Computed values

PBE+D3 predicts that a S-for-N substitution (3-fold site) in Mg1 N2 Si1 in P3m1, No. 156 (substituted fraction x = 1/18) (remark: doubtful) has a net spin moment of the cell of 0.000 μB and a largest spin moment on one atom of 0.000 μB.
GGA-PBE gives P substituting for S in CdZnSSe in P3m1 (1 in 9) (remark: doubtful) a net spin moment of the cell of 0.472 μB and a largest spin moment on one atom of 0.221 μB.
r²SCAN predicts that a Hg-for-In substitution in ordered In0.5Ga0.5AlO3 in Cm, No. 8 (substituted fraction x = 1/4) has a net spin moment of the cell of 1 μB and a largest spin moment on one atom of 0.269 μB.
r²SCAN+rVV10 predicts that a neutral missing Br atom in wurtzite LiBr in P63mc, No. 186 (cell size N_atoms = 36) has a net spin moment of the cell of 1 μB and a largest spin moment on one atom of 0.027 μB.
PBE+D3(BJ) predicts that a neutral missing Ga atom in zinc-blende GaAs (cell size N_atoms = 32) (remark: doubtful: the moment doesn't fit the electron count, so bands are partly filled on this k-mesh) has a net spin moment of the cell of 1.666 μB and a largest spin moment on one atom of 0.103 μB.
PBE+D3(BJ) gives a neutral missing Sn atom in cubic BaSnO3 (cell size N_atoms = 40) (remark: doubtful: the moment doesn't fit the electron count, so bands are partly filled on this k-mesh) a net spin moment of the cell of 3.333 μB and a largest spin moment on one atom of 0.377 μB.
optB88-vdW predicts that a N-for-O substitution (site 1 of 2) in Ni1 O6 Ti3 in R3, No. 146 (dopant: N, 16.7%) has a net spin moment of the cell of 1 μB and a largest spin moment on one atom of 0.955 μB.
GGA-PBEsol gives an O-for-N substitution (site 2 of 2) in B3 C6 N2 P1 in P1, No. 1 (substituted fraction x = 1/8) a net spin moment of the cell of 1 μB and a largest spin moment on one atom of 0.226 μB.